transition-state theory on optB88-vdW//r²SCAN+rVV10 run on hydroxylated hexagonal La2O3(0001), with 10.0 OH per nm², reaction MoCl5 → MoCl4* + Cl* at a full inhibitor layer of butanethiol (bound by BuSH + OH* → C4H9S* + H2O; 5.8 per nm²), 1.20 nm² cell, gas at 10 Pa (remark: not checked against measurements; a structure isn't fully relaxed; a surface atom is drawn up, over an unknown barrier; from a constrained structure, not a true saddle; the final products' energy is unknown; the slab has a lower form; the surface has many forms, and lower ones may exist; with estimated vibrations) finished: log10 of net reaction events per site per second at 250 °C, disregarding competing reactions = -33.1, log10 of net reaction events per site per second at 400 °C, disregarding competing reactions = -26.1, log10 of net reaction events per site per second at 550 °C, disregarding competing reactions = -21.6